Task: estimate the r²SCAN+D3(BJ) result for P substituting for S (site 3 of 5) in Mo4S5Se2Te in P3m1 (1 in 15) (remark: doubtful: the k-mesh, or the interpolation on it, may be too coarse).
Answer: average distance from the dopant site to its 3 nearest neighbors 2.432 Å

Task: estimate the HSE06 result for Br substituting for I in a sheet of AcPtI (12.5% Br).
Answer: average distance from the dopant site to its 3 nearest neighbors 3.227 Å

Task: estimate the r2SCAN result for a carbon substitutional on oxygen (next to 2 Ga and 1 Ir) in iridium gallium oxide IrGaO4 in I4_1md (dopant: C, 6.25%) (remark: doubtful: the result may have an error that comes from the set-up or the analysis).
Answer: average distance from the dopant site to its 3 nearest neighbors 2.068 Å

Q: What does r2SCAN give for Se substituting for O in CaMn3V4O12 in Im-3 (1 in 24)?
A: The average distance from the dopant site to its 3 nearest neighbors is 2.296 Å and the relative variation of the volume per atom is 4.706 %.